crystal, functional, remark, adatom–Co bond length (shortest) at the most stable site [Å], height above the topmost atom of the clean surface at the most stable adsorption site [Å], Bader partial charge at the energetically preferred site [e], size of the adatom's Hirshfeld spin moment at its lowest-energy binding site [Bohr magnetons]
single Ru adatom on Co(0001) with 0.25 ML Ta substituted into the top layer, RPBE, the added element's arrangement is assumed, 2.36, 1.64, -0.24, 1.81